First-principles data

gas-phase dissociation W(NtBu)(NMe2) → W(NMe2) + NtBu | B2GP-PLYP-D3(BJ)//ωB97X-D3(BJ) (remark: not checked against measurements; a ground state's spin is unsure) | bond dissociation energy D_0: 5.57 eV
monoclinic P21/c HfO₂ with 3.12% cation-site Mg doping and 1.56% of O sites vacant for charge compensation, epitaxially strained to the (001) plane of the polar phase at -2% biaxial strain, in its own lowest-energy orientation, single Hf₃₁MgO₆₃ SQS | HSE06 on r2SCAN+rVV10 geometries (remark: not checked against measurements) | highest occupied level relative to that of the polar Pca2_1 film, aligned at the anions: -0.07 eV | ΔE_C relative to the polar Pca21 film (aligned at the anions): 0.16 eV
gaseous CrBr | ωB97M-V//PBE0-D3(BJ) | multiplicity (2S + 1) of the ground state: 6
CH₃CH₂CH₂C(a) → CH₃CH₂CHC(a) + H(a) on the Co(0001) facet | rev-vdW-DF2 | stretched C-H bond length in the TS geometry (bond breaking): 1.56 Å | rigid-slab imaginary frequency at the first-order saddle point, given as a positive number: 873 1/cm | net Bader charge on the adsorbate in the activated complex: -0.54 e | ZPE correction to the forward barrier: -0.14 eV
Ru(0001), with a quarter layer of O in hcp hollows (2×2), Si atom (bonded to H and 3 C) of intact adsorbed SiHMe3, coverage 0.99 per nm² | RPBE ΔSCF on r2SCAN+rVV10 geometries (remark: its lab check passed, but had no case like this; at best metastable, as a reacted form is lower) | BE(Si 2p3/2) relative to the Fermi edge with single-line experimental calibration: 100.34 eV
a-InGaZnO₄ (6.9 OH/nm²), reaction [C4H9S]* + HfCl4 → Cl* + [C4H9S]HfCl3 at a full inhibitor layer of butanethiol (bound by BuSH + OH* → C4H9S* + H2O; 5.2 per nm²), at a gas pressure of 10 Pa, in a 1.16 nm² simulation cell | transition-state theory on optB88-vdW//r2SCAN+rVV10 (remark: not checked against measurements; from a constrained structure, not a true saddle; in the adsorbed product the ligand only bridges to the surface; one patch of a glass that a learned potential made; the separated products may be too high; the slab has a lower form; with estimated vibrations) | lg(r_net / s⁻¹) per site, competing pathways excluded, T = 150 °C: 0.2 | lg(r_net / s⁻¹) per site, competing pathways excluded, T = 250 °C: 0.4 | lg(r_net / s⁻¹) per site, competing pathways excluded, T = 350 °C: 0.1
gas-phase dissociative ionization e⁻ + Si(O)HMe → Si(O)H + CH3⁺ + 2 e⁻ | B2GP-PLYP-D3(BJ)//ωB97X-D3(BJ) (remark: not checked against measurements) | thermochemical onset at 0 K: 13.29 eV
perovskite-phase CaHfO₃, (111)-oriented film under -2% biaxial strain, space group P21/c | LDA (remark: not checked against measurements) | strain-induced energy change ΔE from the zero-stress state: 37.1 meV per formula unit | avg. in-plane stress (tensile +, compressive −): -5.1 GPa
one W adatom on free-standing graphene with an isolated C vacancy at a biaxial tensile strain of 4% | rev-vdW-DF2 on r2SCAN+rVV10 geometries (remark: the same calculation in r2SCAN+rVV10 missed its lab check) | binding strength at the deepest site, measured from the isolated atom (positive if bound): 9.91 eV | transition-state energy relative to the isolated atom, for passage through the sheet: -7.20 eV | energy at the most stable site relative to an adatom on the pristine sheet: -8.96 eV | relative energy of the pass-through transition state (zero: adatom on pristine sheet): -6.25 eV
amorphous In-Ga-Zn oxide (In:Ga:Zn = 1:2:1), O atom (bonded to 2 Ga; 3.09 Å from the defect) at an O vacancy (charge 0; the missing O was bonded to 3 Ga; nearest metals Ga at 1.6 Å, Ga at 1.6 Å, Ga at 2.4 Å, Ga at 3.2 Å and Zn at 3.4 Å) | HSE06 on r2SCAN geometries (remark: such values missed their lab check; a learned potential made the glass) | nuclear quadrupole coupling constant C_Q of ¹⁷O: -5.83 MHz
inward transport of fluorine atoms at the (111)-oriented copper surface, F areal density 2.0 nm⁻², initial state: most stable surface site, final state: most stable subsurface site no deeper than 2.15 Å | r2SCAN+rVV10 on rescaled rev-vdW-DF2 geometries (remark: not checked against measurements) | overall electronic energy barrier (w/o ZPVE): 2.94 eV
gas-phase reaction TiCp(NMe2)3 + SiH4 → TiCpH(NMe2)2 + SiH3(NMe2) | transition-state theory on ωB97M(2)//PBE0-D3(BJ) (remark: not checked against measurements; a lower saddle may have been missed) | log10 of the pseudo-first-order rate coefficient (s⁻¹) at 200 °C under 100 Pa of the co-reactant: -8.4 | log10 of the pseudo-first-order rate coefficient (s⁻¹) at 300 °C under 100 Pa of the co-reactant: -6.8 | log10 of the pseudo-first-order rate coefficient (s⁻¹) at 400 °C under 100 Pa of the co-reactant: -5.6
H interstitial in amorphous In-Ga-Zn-O (In:Ga:Zn = 1:1:4), E_F at CBM, ½H₂ as reference state, 156-atom structure no. 4 | HSE06 (relaxed in HSE06) (remark: a learned potential made the glass; the activation energy is too high, to judge by measurements) | ΔE_f(min) + ΔE_m(long-range) for charge state +1: 0.34 eV
coincidence interface of Si-terminated CoSi2(111) with bcc Ta(110), 5:8 surface unit cells, twist angle 24.7°, in-plane strain in Ta of 0.5% and -1.5% | r2SCAN+rVV10 (remark: the same calculation in r2SCAN missed its lab check; an idealized interface) | work of adhesion: 4.45 J m⁻²
4H-SiC (space group No. 186), arsenic replacing silicon next to nitrogen replacing carbon (AsSi–NC), 4H polytype, charge +1, spin 1/2, on the hexagonal site of C and the quasi-cubic site of Si, about Cs symmetry, nucleus: As with 3 C at 1.92 Å, part of the defect and with the most spin | HSE06 (remark: the isotropic part lacks core polarization; in a test radical the isotropic part was over 25% off the all-electron value) | ⁷⁵As isotropic hyperfine coupling constant a_iso: 1913 MHz | ⁷⁵As dipolar hyperfine coupling A_dip (A∥ = A_iso + 2A_dip): 156 MHz
clean NiSi(010) (Pnma setting, b the shortest axis), N atom (bonded to 3 C and Al) of intact adsorbed AlH3(NMe3), adsorption density 0.89 nm⁻² | PBEsol ΔSCF on r2SCAN+rVV10 geometries (remark: its lab check passed, but had no case like this; the thin slab distorts; the surface is metastable, as it has a lower form; at best metastable, as a reacted form is lower; the hole is probably overscreened in this small cell) | BE(N 1s) relative to the Fermi edge with single-line experimental calibration: 402.13 eV
W(110)–amorphous Al₂O₃–W(110) junction with O added at an areal density of 6.2 nm⁻², mean line of the regular Al atoms 3 to 5.5 Å from the metal in the amorphous Al2O3 in a stack | r2SCAN ΔSCF (remark: one small model of the interface; the stack has a lower, rebuilt form; the oxide's binding energies are probably too high) | Al 2p XPS peak position in binding energy (E_F = 0, calibrated to one measured peak): 75.48 eV
Mg in place of one Mo atom 3.0 Å below the Mo(100) surface | r2SCAN+rVV10 on rescaled rev-vdW-DF2 geometries (remark: the same calculation in rev-vdW-DF2 missed its lab check on pure metals) | energy to replace one molybdenum atom with magnesium using the elemental solids as reservoirs: 0.77 eV
bilayer of α-In2Se3-type In2S3 (fourfold side down) on α-In2Se3-type In2S3 (fourfold side up) sliding from AcBbA BaAcB to AcBbA CbBaC stacking, stacking notation starts at the bottom, capitals mark anions | optB86b-vdW (remark: not checked against measurements; a layer's own planes slip at some shifts, so it may keep its form only by symmetry) | lattice constant a (taken from the isolated layer and kept fixed): 3.882 Å
Ga-Zn-O in the amorphous phase (Ga:Zn at. ratio 1:2), O atom (bonded to 1 Ga and 3 Zn; 3.49 Å from the defect) at interstitial H (charge -1; as a hydroxyl; nearest metals Zn at 2.3 Å, Zn at 2.4 Å, Ga at 2.6 Å, Ga at 2.6 Å and Ga at 2.9 Å) | r²SCAN (remark: not checked against measurements; a learned potential made the glass; metals trap two of the electrons, and in HSE06 such forms are almost never as stable as charge +1; without the cell's charged background, about 0.2 eV higher per unit of positive charge; with the core hole its sign may differ) | O 1s XPS binding energy shift (initial-state approximation) referenced to the mean of all O sites in the defect-free film: 0.30 eV | initial-state O 1s core-level binding energy shift relative to the same atom in the defect-free structure: -0.08 eV
Mo(NH)I₂(ad) → Mo(HI)NI(ad) step on the Mo/N termination of β-Mo₂N(001) | RPBE//rev-vdW-DF2 (remark: the program warned about an electronic state; only an estimate, as no saddle converged; a reactant or product has no intact minimum) | barrier height from the adsorbed reactant to the transition state: 2.53 eV
gas-phase reaction cyclo[C(CH2CH3)CH2CH2CH2CH2CH] → cyclo[C(CH2)CH2CH2CH2CH2CH] + CH3 | a collision-limit estimate on PBE0-D3(BJ) with Lindemann falloff (remark: not checked against measurements) | log10 of the upper-bound rate coefficient in s⁻¹ (300 °C, 100 Pa N₂ buffer gas): -8.7
isolated neutral Ar–Ar diatomic system, spin treatment: unrestricted, state: lowest found | scalar-relativistic r2SCAN | net unpaired electron count at an internuclear distance of 2 Å: 0.00 | net unpaired electron count at an internuclear distance of 2.2 Å: 0.00 | net unpaired electron count at an internuclear distance of 2.4 Å: 0.00 | net unpaired electron count at an internuclear distance of 2.6 Å: 0.00 | net unpaired electron count at an internuclear distance of 2.8 Å: 0.00 | net unpaired electron count at an internuclear distance of 3 Å: 0.00
bare TiN(100), reaction [C6H6N]* + MoO2Br2 → Br* + [C6H6N]MoO2Br at a full inhibitor layer of aniline (bound by aniline → C6H6N* + ½ H2; 4.5 per nm²), 1.78 nm² cell | rev-vdW-DF2//r2SCAN+rVV10 (remark: not checked against measurements; in the adsorbed product the ligand only bridges to the surface; other bonds change too) | reaction energy before product desorption, relative to the separated reactants: 0.79 eV
amorphous HfOF₂, reaction Hf* + F* + HBr(g) → HfBr* + HF(g) at a top Hf atom (originally bonded to 6 F), cell area 1.39 nm² | RPBE//r2SCAN+rVV10 (remark: not checked against measurements; one site of one small amorphous model) | ligand uptake energy (negative = exothermic): 0.33 eV
tetragonal-phase HfO₂ with space group P42/nmc, coherent with the (001) plane of the polar phase at -2% biaxial strain, in its own most stable orientation | r2SCAN+rVV10 | average Born effective charge of Hf: 5.27 e | average Born effective charge of O: -2.64 e
gas-phase N₂H₄ activation by RhCl(CO) through oxidative addition to yield Rh(NH₂)₂Cl(CO) | transition-state theory with Eckart tunneling on PW6B95-D3(BJ)//ωB97X-D3(BJ) (remark: the same calculation in ωB97M-V missed its lab check on rates; part of the path wasn't followed, so the barrier may be higher; needs a change of spin, so may be far slower; a far lower saddle may exist; may be far slower at low pressure; another path may be far faster) | decadic logarithm of the infinite-pressure rate coefficient in cm³ s⁻¹ molecule⁻¹ for the triplet route at 100 °C: -21.3 | decadic logarithm of the infinite-pressure rate coefficient in cm³ s⁻¹ molecule⁻¹ for the triplet route at 200 °C: -19.6 | decadic logarithm of the infinite-pressure rate coefficient in cm³ s⁻¹ molecule⁻¹ for the triplet route at 300 °C: -18.5 | decadic logarithm of the infinite-pressure rate coefficient in cm³ s⁻¹ molecule⁻¹ for the triplet route at 400 °C: -17.6
the reaction H2O* + Cl* → HCl* + OH* on Si-terminated CoSi2(111) | optB88-vdW//rev-vdW-DF2 (remark: not checked against measurements) | ΔE of reaction with adsorbates at infinite separation: 0.27 eV
hexagonal BaTl₂ (space group No. 194), r2SCAN-optimized geometry | LAK + Boltzmann transport with a constant relaxation time (remark: the same calculation in r2SCAN missed its lab check on Hall coefficients for a constant mean free path; the mean Hall coefficient's sign depends on the scattering that is assumed) | 295 K ordinary Hall coeff. (low field, B along a, − for electrons, + for holes): -6.42 ×10⁻¹⁰ m³/C | low-field ordinary Hall coefficient R_H at 295 K for B ∥ c: -60.5 ×10⁻¹⁰ m³/C | ordinary R_H at 295 K (low-field limit, directional average, negative if electron-like): -24.5 ×10⁻¹⁰ m³/C
Al occupying Mo sites at a symmetric tilt boundary in C11b MoSi₂ (boundary plane (112), tilt axis [1-10]), solute coverage of 2.44 nm⁻² | r2SCAN + Landauer transport (remark: this method missed its lab check on pure metals' clean boundaries; may not be converged; sensitive to the cell, as the crystal has few channels) | added area-specific resistance vs. the undoped boundary: 3.3 fΩ m² | Sharvin-corrected specific resistance: 18.2 fΩ m² | mean probability of electron backscattering at the interface: 70.2 % | G/A (Landauer): 0.03865 ×10¹⁵ S/m²
α-SnO, molybdenum in an interstitial position (Moᵢ) | HSE06 | d_NN(Mo–O) at q = +2: 1.96 Å | d_NN(Mo–O) at q = +1: 2.06 Å | d_NN(Mo–O) at q = 0: 2.05 Å
neutral Cu atom interacting with a neutral Rb atom in vacuum, lowest electronic state found, relative to the separated-atom limit | scalar-relativistic r2SCAN (remark: not checked against measurements) | interatomic potential at 0.6 Å: 967.3 eV | interatomic potential at 0.7 Å: 547.9 eV | interatomic potential at 0.8 Å: 308.5 eV | interatomic potential at 0.9 Å: 181.9 eV | interatomic potential at 1 Å: 111.7 eV | interatomic potential at 1.1 Å: 70.42 eV